When Mg3Rh3Sn (R-3m) is calculated with r2SCAN, the net magnetization is 0.0 μ_B/atom.

We ran r²SCAN+U on Mn2Cr3O12 (P21/c) and found that its net magnetization is 0.0 μ_B/atom.

When intermetallic Tb3Ir3Ga8 (Immm) is calculated with r2SCAN (remark: 4f moments left out), the net magnetization is 0.0 μ_B/atom.

When Y5BSe4 (I4/m) is calculated with r2SCAN, the net magnetization is 0.0 μ_B/atom.

When Ca5Sn2 (Cccm) is calculated with r2SCAN, the net magnetization is 0.0 μ_B/atom.

When Cd5TeS4 (I-4) is calculated with HSE06+D3, the net magnetization is 0.0 μ_B/atom.

When Al2(CN2)C (P-4m2) is calculated with r2SCAN, the net magnetization is 0.0 μ_B/atom.

When Y2NpS3 (yttrium neptunium sulfide) (I4/mmm) is calculated with r2SCAN, the net magnetization is 0.0 μ_B/atom.